crystal	symmetry	case	functional	remark	result
an adlayer of atomic Br on Si-terminated Mo3Si(110)	-	1.35 nm² cell	rev-vdW-DF2	-	work function (0.7 per nm²) 4.84 eV; mean Bader charge per adsorbate (0.7 per nm²) -0.53 e; work function (3.0 per nm²) 5.08 eV; mean Bader charge per adsorbate (3.0 per nm²) -0.53 e; work function (4.4 per nm²) 5.08 eV; mean Bader charge per adsorbate (4.4 per nm²) -0.51 e
clean ruthenium (0001) surface	-	full inhibitor layer of HCOOH (bound by HCOOH → CHO2* + ½ H2), 7.6 molecules per nm² in a 1.57 nm² surface cell	r2SCAN+rVV10	-	work function 3.60 eV
adlayer of dmap on Ni-terminated δ-Ni2Si(100) (axes b < a < c)	-	1.05 nm² cell, dmap: 1-dimethylamino-2-propoxide	rev-vdW-DF2	-	work function (1.0 per nm²) 3.67 eV; mean Bader charge per adsorbate (1.0 per nm²) -0.69 e; work function (1.9 per nm²) 2.93 eV; mean Bader charge per adsorbate (1.9 per nm²) -0.71 e; work function (2.9 per nm²) 2.91 eV; mean Bader charge per adsorbate (2.9 per nm²) -0.75 e
bare W(110)	-	full inhibitor layer of (3-aminopropyl)triethoxysilane (bound by APTES → SiC7H18NO2* + C2H5O*), 1.48 nm² cell, 1.3 molecules per nm²	r2SCAN+rVV10	-	work function 2.45 eV
tetragonal MoSi₂	I4/mmm, #139	free-standing (110) nanofilm (thickness 1.36 nm), 6 ML thick	r²SCAN	this method missed its lab check on elements' work functions	work function 4.08 eV
NO adlayer on the Si-terminated Mo₅Si₃(110) surface	-	supercell area of 1.01 nm²	rev-vdW-DF2	the surface itself rearranges	work function (9.9 per nm²) 6.36 eV; mean Bader charge per adsorbate (9.9 per nm²) -1.59 e; work function (10.9 per nm²) 6.36 eV; mean Bader charge per adsorbate (10.9 per nm²) -1.54 e
pseudomorphic molybdenum on aluminum (111)	-	2 ML	r2SCAN+rVV10	-	work function 4.73 eV; shortest distance from the first layer to substrate Al 2.75 Å; magnitude of the top layer's Hirshfeld spin moment per atom 0.00 μB; top layer's d-band centre relative to the Fermi level -0.03 eV
pseudomorphic cobalt on rhodium (110)	-	2 ML	r2SCAN+rVV10	the slab's magnetism may be an artefact	work function 4.37 eV; shortest distance from the first layer to substrate Rh 2.66 Å; Bader charge per atom of the first layer 0.17 e; magnitude of the top layer's Hirshfeld spin moment per atom 2.06 μB; top layer's d-band centre relative to the Fermi level -1.79 eV
CN* on Al/Ir-terminated IrAl(110)	-	supercell area of 1.02 nm²	rev-vdW-DF2	-	work function (1.0 per nm²) 5.54 eV; mean Bader charge per adsorbate (1.0 per nm²) -0.83 e; work function (2.0 per nm²) 5.67 eV; mean Bader charge per adsorbate (2.0 per nm²) -0.82 e; work function (2.9 per nm²) 5.89 eV; mean Bader charge per adsorbate (2.9 per nm²) -0.83 e
pseudomorphic aluminum on zirconium (0001)	-	2 ML	r2SCAN+rVV10	the slab's magnetism may be an artefact	work function 4.59 eV; shortest distance from the first layer to substrate Zr 2.99 Å; magnitude of the top layer's Hirshfeld spin moment per atom 0.00 μB
Ir adatom on free-standing monovacancy graphene (one C atom missing)	-	adsorbed state, 71-atom supercell of the sheet	r2SCAN+rVV10	-	work function (on the atom's side) 4.02 eV
adlayer of ZrCp on Si-terminated ZrSi2(021) (axes c < a < b)	-	supercell area of 1.53 nm²	rev-vdW-DF2	lies above a mixture of thinner and denser layers in rev-vdW-DF2	work function (4.6 per nm²) 3.45 eV; mean Bader charge per adsorbate (4.6 per nm²) 0.57 e